1. reaction NiCp2* → Ni(cyclo[CCHCHCHCH])(Cp)* + H* on Si-terminated NiSi2(111): rev-vdW-DF2 C-H distance in the transition state (breaking bond) 1.56 Å, magnitude of the transition state's imaginary frequency (rigid slab) 727 cm-1, net Bader charge on the adsorbate in the transition state -0.47 e, zero-point correction to the forward barrier -0.21 eV
2. the gas-phase dissociative electron attachment e⁻ + BiF3 → BiF2 + F⁻: r2SCAN-D4//ωB97X-D3(BJ) (remark: not checked against measurements) thermochemical threshold energy at 0 K 1.17 eV
3. amorphous HfO₂ with 6.7 OH per 100 Å² of surface, reaction Hthd → thd* + H* (by O-H scission; Hthd = 2,2,6,6-tetramethyl-3,5-heptanedione (enol)), cell footprint 2.39 nm²: ωB97M-V//r2SCAN+rVV10 (remark: r2SCAN+rVV10 missed its lab check on barriers; a lower path may exist; an unconfirmed saddle; one patch of a glass that a learned potential made; other bonds change too) activation barrier (from the adsorbed state) 0.02 eV, transition-state energy (relative to the separated reactants) -1.74 eV
4. In-Zn-O in the amorphous phase (In:Zn at. ratio 1:3), O atom (bonded to 1 In and 2 Zn at 1.98 to 2.08 Å), pristine, quenched model 1: LAK on r2SCAN geometries (remark: such values missed their lab check; a learned potential made the glass) quadrupole coupling C_Q of ¹⁷O 2.23 MHz
5. amorphous InGaZnO4 of low density (5.24 g/cm³), O atom (of those within 4 Å) whose 1s level changes most at interstitial H (charge -1): LAK on r2SCAN geometries (remark: such values missed their lab check; a learned potential made the glass; some sites aren't minima in HSE06; some sites include a lasting rearrangement of the glass; most sites probably have a lower form) size of the quadrupole coupling C_Q of ¹⁷O (mean over the 3 sites where it's bonded to 1 In and 2 Ga) 4.80 MHz, size of the quadrupole coupling C_Q of ¹⁷O (mean over the 4 sites where it's bonded to 1 In, 1 Ga and 1 Zn) 3.92 MHz, size of the quadrupole coupling C_Q of ¹⁷O (mean over the 3 sites where it's bonded to 1 In, 1 Ga and 2 Zn) 3.02 MHz
6. wurtzite GaN with 4.17% B on the cation sublattice, (0001) film, -1% epitaxial strain, one Ga₄₆B₂N₄₈ SQS supercell: r2SCAN+rVV10 volume per cation site 21.73 Å³, c/a ratio 1.654, mean internal parameter u 0.3741, mean in-plane stress (positive if tensile) -4.8 GPa
7. Si-terminated fluorite CoSi2(111) / 7 atomic planes of N-terminated rock-salt TaN(111) / Si-terminated fluorite CoSi2(111) junction, bottom/middle/top, surface cell ratio 9:13:9, ε_max = 0.4%, in-plane rotation of close-packed rows between adjacent crystals 14° (lower interface), 14° (upper interface), leads co-oriented: PBEsol + Landauer transport (remark: the same calculation in r2SCAN missed its lab check on sharp joins of pure metals; an idealized interface; may not be converged) specific resistance 7.31 fΩ m², mean electron reflection probability 86.0 %, Landauer conductance per area 0.1176 ×10¹⁵ S/m²
8. Langmuir–Hinshelwood step N₂H₄* + Cl* → NH₂NH* + HCl* on the (110) surface of Mo precovered with 8.9 Cl per nm², 1.12 nm² of surface per periodic cell: r2SCAN+rVV10//rev-vdW-DF2 (remark: not checked against measurements; the layer rearranges into a higher form than its reference, and a lower one may exist) reaction energy (each species adsorbed separately) 0.23 eV
9. oxygen interstitial defect in amorphous In-Ga-Zn oxide of metal composition In:Ga:Zn = 5:1:3, q = -1, d(O–Zn) = 2.02 Å, d(O–In) = 2.24, 2.32 Å: r2SCAN (remark: a learned potential made the glass) Bader charge of that O -0.96 e
10. HfZrO4 [Pc], Ge on Hf's site, polar orthorhombic phase, Hf and Zr in alternate (001) planes, charge +1, spin 1/2, about C1 symmetry, nucleus: Hf with 7 O at 2.09 to 2.25 Å, 3.7 Å from the atom with the most spin: r2SCAN on HSE06 geometries (remark: the isotropic part lacks core polarization) isotropic ¹⁷⁷Hf hyperfine coupling a -9.72 MHz, axial ¹⁷⁷Hf hyperfine coupling b (A∥ = a + 2b) 0.16 MHz
11. SH⁻ + Ti(SH)₃ fragmentation channel in DEA to gaseous Ti(SH)₄: B2GP-PLYP-D3(BJ)//ωB97X-D3(BJ) (remark: not checked against measurements) thermochemical threshold energy at 0 K 1.18 eV
12. amorphous mixed oxide of indium, gallium and zinc in the atomic proportions 2:1:1, O atom (bonded to 3 In and 1 Zn; 3.12 Å from the defect) at an O vacancy holding one H (charge -1; as H on metal; the missing O was bonded to 3 In and 1 Zn; nearest metals Zn at 1.9 Å, In at 2.2 Å, In at 2.2 Å, In at 2.8 Å and Zn at 3.5 Å): r2SCAN (remark: not checked against measurements; a learned potential made the glass; it may ionize in a larger cell; metals trap two of the electrons, and in HSE06 such forms are almost never as stable as charge +1; without the cell's charged background, about 0.2 eV higher per unit of positive charge; with the core hole its sign may differ) initial-state O 1s binding-energy shift (relative to its element's mean in the defect-free film) 0.08 eV, initial-state O 1s binding-energy shift (relative to the same atom without the defect) 0.13 eV